Calculated properties

Pb₄Zr₃TeO₁₃ (space group R3m, No. 160), (112̄0) face; r2SCAN+rVV10; surface energy per unit area 1.3 J/m^2
Ba₃SrCa₂W₂O₁₂ (space group P1, No. 1), (101) face; r2SCAN+rVV10 (remark: perhaps lowered by a distortion); surface energy per unit area 1.4 J/m^2
ZnSe (space group P6₂22, No. 180), (101̄2) face; r2SCAN+rVV10; surface energy per unit area 0.5 J/m^2; vs lab value: ZnSe (F-43m): surface energy = 0.6 J/m² ((110) face, fracture energy, fracture experiments)
BaSn₃O₄ (space group R3m, No. 160), (112̄0) face; r²SCAN; surface energy per unit area 0.1 J/m^2
Zn3Al2Te6 (space group C2), (130) surface; r2SCAN+rVV10; surface energy per unit area 0.5 J/m^2
LiInSi₂O₆ clinopyroxene, (110) face; r²SCAN; surface energy per unit area 1.0 J/m^2
Y4Ge2N (space group I4/mmm), (101) surface; r²SCAN; surface energy per unit area 1.0 J/m^2
Ca₂Ge₂As₃P (space group C2, No. 5), (210) face; r²SCAN; surface energy per unit area 0.6 J/m^2